crystal	system	functional	remark	result
aqueous cleavage of the Ge-O bond of Ge(OH)3-OSiH3 (a cluster model of SiGe's oxide) by water (helped by NH3)	with 3 extra explicit water molecules and 1 M etchant, via an associative route	ωB97M-V/SMD//B3LYP-D4	this method missed its lab check; the change with temperature is unreliable	Gibbs free energy barrier at 80 °C (largest rise from the reactants or any preceding minimum) 54.4 kJ mol⁻¹; log10 of the reaction rate per bond in 1/s from the Eyring equation at 80 °C with 1 M etchant 4.8
the aqueous cleavage of the Si-N bond of Si(NH2)3-NHSi(OH)3 (a cluster model of silicon nitride) by HF	3 further explicit waters, etchant at 1 mol/L, associative path	ωB97M-V/SMD//B3LYP-D4	this method missed its lab check; the change with temperature is unreliable; probably overstates the barrier, as another protonated group would leave first; ωB97M-V's Si-N barriers are far below those from measured etch rates	Gibbs free energy barrier at 80 °C (largest rise from the reactants or any preceding minimum) 42.4 kJ mol⁻¹; log10 of the reaction rate per bond in 1/s from the Eyring equation at 80 °C with 1 M etchant 6.6
the aqueous cleavage of the Sc-O bond of Sc(OH)2(H2O)-OSc(OH)2(H2O) (a cluster model of Sc2O3) by HF	3 further explicit waters, etchant at 1 mol/L, a path on which the metal first binds the new group	ωB97M-V/SMD//B3LYP-D4	this method missed its lab check; the change with temperature is unreliable; the metal has fewer neighbors than in many solids, so may react far more easily than its film; the metal may hold too few waters; ωB97M-V's barriers on metals are below measured ones; forms with a further bridge, which can be much lower, were left out	Gibbs free energy barrier at 80 °C (largest rise from the reactants or any preceding minimum) 55.5 kJ mol⁻¹; log10 of the reaction rate per bond in 1/s from the Eyring equation at 80 °C with 1 M etchant 4.7
cleavage of the Ge–Si bond by aqueous HF₂⁻ in the Ge(GeH₃)₂(OH)-SiH₃ cluster model of SiGe	direct mechanism with no adduct intermediate, 3 additional explicit waters, etchant concentration 1 mol/L	ωB97M-V/SMD//B3LYP-D4	this method missed its lab check; the change with temperature is unreliable; ωB97M-V's barriers for Ge and SiGe are far above those from measured etch rates	Gibbs free energy barrier at 80 °C (largest rise from the reactants or any preceding minimum) 156.2 kJ mol⁻¹; log10 of the reaction rate per bond in 1/s from the Eyring equation at 80 °C with 1 M etchant -10.2
Si–Si bond cleavage in the silicon cluster model Si(OH)₃-SiH₃ by HF₂⁻ in the presence of NH₄⁺ in aqueous solution	1 M pre-complexed etchant, +3 explicit H2O, associative route	ωB97M-V/SMD//B3LYP-D4	this method missed its lab check; the change with temperature is unreliable	Gibbs free energy barrier at 80 °C (largest rise from the reactants or any preceding minimum) 84.5 kJ mol⁻¹; log10 of the Eyring rate constant per bond (s⁻¹) at 80 °C and 1 M preassociated etchant 0.4
acid hydrolysis of the Si–C bond in Si(OH)₃-CH₂SiH₃ (a cluster model of SiC or SiCO) by H₃O⁺ in aqueous solution	2 extra explicit H2O, [etchant] = 1 M, dissociative mechanism	ωB97M-V/SMD//B3LYP-D4	this method missed its lab check; the change with temperature is unreliable; probably too high, as the hydronium must stay beside the bond	Gibbs free energy barrier at 80 °C (largest rise from the reactants or any preceding minimum) 160.3 kJ mol⁻¹; log10 of the reaction rate per bond in 1/s from the Eyring equation at 80 °C with 1 M etchant -10.8; Gibbs free energy barrier at 160 °C (largest rise from the reactants or any preceding minimum) 174.1 kJ mol⁻¹; log10 of the reaction rate per bond in 1/s from the Eyring equation at 160 °C with 1 M etchant -8.0
Ge–Si bond oxidation in Ge(SiH₃)(OH)₂-SiH₃ (SiGe cluster model) by aqueous H₂SO₅	3 extra explicit H2O, preassociated etchant at 1 mol/L, multistep oxidation	ωB97M-V/SMD//B3LYP-D4	this method missed its lab check; the change with temperature is unreliable; a lower path may exist; ωB97M-V's barriers for Ge and SiGe are far above those from measured etch rates	Gibbs free energy barrier at 80 °C (largest rise from the reactants or any preceding minimum) 104.7 kJ mol⁻¹; log10 of the Eyring rate constant per bond (s⁻¹) at 80 °C and 1 M preassociated etchant -2.6; Gibbs free energy barrier at 130 °C (largest rise from the reactants or any preceding minimum) 114.1 kJ mol⁻¹; log10 of the Eyring rate constant per bond (s⁻¹) at 130 °C and 1 M preassociated etchant -1.9
acid hydrolysis of the Ge–O bond in the GeO₂ cluster model Ge(OH)₃-OGe(OH)₃ by aqueous H₃O⁺	with 3 extra explicit water molecules and 1 M etchant, via an associative route	ωB97M-V/SMD//B3LYP-D4	this method missed its lab check; the change with temperature is unreliable; probably too high, as the hydronium must stay beside the bond	Gibbs free energy barrier at 80 °C (largest rise from the reactants or any preceding minimum) 67.9 kJ mol⁻¹; log10 of the reaction rate per bond in 1/s from the Eyring equation at 80 °C with 1 M etchant 2.8; Gibbs free energy barrier at 160 °C (largest rise from the reactants or any preceding minimum) 86.8 kJ mol⁻¹; log10 of the reaction rate per bond in 1/s from the Eyring equation at 160 °C with 1 M etchant 2.5
the aqueous cleavage of the Si-N bond of Si(NH2)F2-N(SiH3)2 (a cluster model of silicon nitride) by water	3 further explicit waters, in pure water, associative path	ωB97M-V/SMD//B3LYP-D4	this method missed its lab check; the change with temperature is unreliable; probably overstates the barrier, as another protonated group would leave first; ωB97M-V's Si-N barriers are far below those from measured etch rates	Gibbs free energy barrier at 80 °C (largest rise from the reactants or any preceding minimum) 53.6 kJ mol⁻¹; base-10 logarithm of the per-bond Eyring rate (s⁻¹) in neat water at 80 °C 4.9; Gibbs free energy barrier at 160 °C (largest rise from the reactants or any preceding minimum) 58.0 kJ mol⁻¹; base-10 logarithm of the per-bond Eyring rate (s⁻¹) in neat water at 160 °C 6.0
aqueous reaction of water with the Ga₂O₃ model cluster Ga(OH)F(H₂O)-OGa(OH)₂(H₂O) that breaks the Ga–O bond	neat H₂O, hydrolytic route, 3 added explicit H₂O	ωB97M-V/SMD//B3LYP-D4	this method missed its lab check; the change with temperature is unreliable; the metal has fewer neighbors than in many solids, so may react far more easily than its film; the metal may hold too few waters; ωB97M-V's barriers on metals are below measured ones; forms with a further bridge, which can be much lower, were left out	Gibbs free energy barrier at 80 °C (largest rise from the reactants or any preceding minimum) 29.3 kJ mol⁻¹; base-10 logarithm of the per-bond Eyring rate (s⁻¹) in neat water at 80 °C 8.5; Gibbs free energy barrier at 160 °C (largest rise from the reactants or any preceding minimum) 45.9 kJ mol⁻¹; base-10 logarithm of the per-bond Eyring rate (s⁻¹) in neat water at 160 °C 7.4
silicon nitride wet-etch step in which H2O cleaves the Si-N bond of the model cluster SiF₃-N(SiH₃)₂ in aqueous solution	+3 explicit H2O, pure H2O, associative	ωB97M-V/SMD//B3LYP-D4	this method missed its lab check; the change with temperature is unreliable; ωB97M-V's Si-N barriers are far below those from measured etch rates	Gibbs free energy barrier at 80 °C (largest rise from the reactants or any preceding minimum) 41.7 kJ mol⁻¹; base-10 logarithm of the per-bond Eyring rate (s⁻¹) in neat water at 80 °C 6.7; Gibbs free energy barrier at 160 °C (largest rise from the reactants or any preceding minimum) 57.0 kJ mol⁻¹; base-10 logarithm of the per-bond Eyring rate (s⁻¹) in neat water at 160 °C 6.1
breaking of the Si-O bond of Si(OH)F₂-OH with HF as the aqueous etchant	with 3 extra explicit water molecules and 1 M etchant, via an associative route	ωB97M-V/SMD//B3LYP-D4	this method missed its lab check; the change with temperature is unreliable	Gibbs free energy barrier at 80 °C (largest rise from the reactants or any preceding minimum) 41.5 kJ mol⁻¹; log10 of the reaction rate per bond in 1/s from the Eyring equation at 80 °C with 1 M etchant 6.7
hydrolytic Si–O cleavage facilitated by aqueous F⁻ in a Si(OSiH₃)F₂-OSiH₃ cluster representing SiO₂	with 3 extra explicit water molecules and 1 M etchant, via an associative route	ωB97M-V/SMD//B3LYP-D4	this method missed its lab check; the change with temperature is unreliable	Gibbs free energy barrier at 80 °C (largest rise from the reactants or any preceding minimum) 53.1 kJ mol⁻¹; log10 of the reaction rate per bond in 1/s from the Eyring equation at 80 °C with 1 M etchant 5.0
aqueous cleavage of the Ti-N bond of Ti(NH2)3-NHTi(NH2)3 (a cluster model of a nitrogen-rich nitride of Ti) by HF	3 additional explicit H₂O, etchant at 1 mol L⁻¹, path starting with binding of the new group at the metal center	ωB97M-V/SMD//B3LYP-D4	this method missed its lab check; the change with temperature is unreliable; the metal has fewer neighbors than in many solids, so may react far more easily than its film; the metal may hold too few waters; ωB97M-V's barriers on metals are below measured ones; forms with a further bridge, which can be much lower, were left out	ΔG‡ at 80 °C (maximum rise in G from the reactants or any prior on- or off-path minimum) 40.8 kJ mol⁻¹; log10 of the reaction rate per bond in 1/s from the Eyring equation at 80 °C with 1 M etchant 6.8
cleavage of the W–O bond by aqueous OH⁻ in the WO₂(OH)-OWO₂OH cluster model of WO₃	explicit solvation by 4 extra waters, 1 molar etchant, hydrolytic mechanism	ωB97M-V/SMD//B3LYP-D4	this method missed its lab check; the change with temperature is unreliable; the metal has fewer neighbors than in many solids, so may react far more easily than its film; the metal may hold too few waters; ωB97M-V's barriers on metals are below measured ones; forms with a further bridge, which can be much lower, were left out	Gibbs free energy barrier at 80 °C (largest rise from the reactants or any preceding minimum) 56.0 kJ mol⁻¹; log10 of the reaction rate per bond in 1/s from the Eyring equation at 80 °C with 1 M etchant 4.6
the aqueous cleavage of the Si-H bond of Si(SiH3)2(OH)-H (a cluster model of silicon) by F⁻	3 further explicit waters, etchant at 1 mol/L, associative path	ωB97M-V/SMD//B3LYP-D4	this method missed its lab check; the change with temperature is unreliable	Gibbs free energy barrier at 80 °C (largest rise from the reactants or any preceding minimum) 95.6 kJ mol⁻¹; log10 of the reaction rate per bond in 1/s from the Eyring equation at 80 °C with 1 M etchant -1.3
wet-etch reaction in which aqueous OH⁻ breaks the Ge-Ge bond of germanium modeled as a GeH₂F-GeH₃ cluster	with 3 extra explicit water molecules and 1 M etchant, via an associative route	ωB97M-V/SMD//B3LYP-D4	this method missed its lab check; the change with temperature is unreliable; ωB97M-V's barriers for Ge and SiGe are far above those from measured etch rates	Gibbs free energy barrier at 80 °C (largest rise from the reactants or any preceding minimum) 87.7 kJ mol⁻¹; log10 of the reaction rate per bond in 1/s from the Eyring equation at 80 °C with 1 M etchant -0.1
oxidation by the HO₂⁻ anion in water of the Si-Ge bond in a Si(OSiH₃)(GeH₃)₂-GeH₃ cluster representing SiGe with a native oxide layer	3 extra explicit H2O, [etchant] = 1 M, multistep oxidation pathway	ωB97M-V/SMD//B3LYP-D4	this method missed its lab check; the change with temperature is unreliable; rough, as its top isn't a saddle; ωB97M-V's barriers for Ge and SiGe are far above those from measured etch rates	Gibbs free energy barrier at 80 °C (largest rise from the reactants or any preceding minimum) 33.7 kJ mol⁻¹; log10 of the reaction rate per bond in 1/s from the Eyring equation at 80 °C with 1 M etchant 7.9
cleavage of the Si–O bond by aqueous HF₂⁻ in the Si(OH)₂F-OSiH₃ cluster model of SiO₂	with 3 extra explicit water molecules and 1 M etchant, via an associative route	ωB97M-V/SMD//B3LYP-D4	this method missed its lab check; the change with temperature is unreliable	Gibbs free energy barrier at 80 °C (largest rise from the reactants or any preceding minimum) 48.2 kJ mol⁻¹; log10 of the reaction rate per bond in 1/s from the Eyring equation at 80 °C with 1 M etchant 5.7
the aqueous cleavage of the Si-O bond of Si(NHSiH3)2(OH)-OSiH3 (a cluster model of silicon oxynitride) by HF with H3O⁺	3 further explicit waters, etchant at 1 mol/L, its parts already together, associative path	ωB97M-V/SMD//B3LYP-D4	this method missed its lab check; the change with temperature is unreliable	Gibbs free energy barrier at 80 °C (largest rise from the reactants or any preceding minimum) 40.9 kJ mol⁻¹; log10 of the Eyring rate constant per bond (s⁻¹) at 80 °C and 1 M preassociated etchant 6.8
aqueous reaction of HF plus H₃O⁺ with B(OH)₂-OSi(OH)₃ (a cluster representing borosilicate glass) that breaks the B-O bond	1 M pre-complexed etchant, +3 explicit H2O, associative route	ωB97M-V/SMD//B3LYP-D4	this method missed its lab check; the change with temperature is unreliable	Gibbs free energy barrier at 80 °C (largest rise from the reactants or any preceding minimum) 57.7 kJ mol⁻¹; log10 of the Eyring rate constant per bond (s⁻¹) at 80 °C and 1 M preassociated etchant 4.3
cleavage of the Ge–O bond by aqueous HF₂⁻ in the GeF₃-OGe(OH)₃ cluster model of GeO₂	with 3 extra explicit water molecules and 1 M etchant, via an associative route	ωB97M-V/SMD//B3LYP-D4	this method missed its lab check; the change with temperature is unreliable	ΔG‡ at 80 °C (maximum rise in G from the reactants or any prior on- or off-path minimum) 48.0 kJ mol⁻¹; log10 of the reaction rate per bond in 1/s from the Eyring equation at 80 °C with 1 M etchant 5.8
HF-aided reaction of Si(NH₂)₂F-NHSiH₃ (SiN cluster model) with liquid water to break the Si-N bond	with 3 extra explicit water molecules and 1 M etchant, via an associative route	ωB97M-V/SMD//B3LYP-D4	this method missed its lab check; the change with temperature is unreliable; ωB97M-V's Si-N barriers are far below those from measured etch rates	Gibbs free energy barrier at 80 °C (largest rise from the reactants or any preceding minimum) 39.7 kJ mol⁻¹; log10 of the reaction rate per bond in 1/s from the Eyring equation at 80 °C with 1 M etchant 7.0
aqueous cleavage of the Si-C bond of Si(OH)3-CH2NH2 (a cluster model of a low-k film, as made or after a plasma) by F⁻	with 3 extra explicit water molecules and 1 M etchant, via an associative route	ωB97M-V/SMD//B3LYP-D4	this method missed its lab check; the change with temperature is unreliable	Gibbs free energy barrier at 80 °C (largest rise from the reactants or any preceding minimum) 123.0 kJ mol⁻¹; log10 of the reaction rate per bond in 1/s from the Eyring equation at 80 °C with 1 M etchant -5.3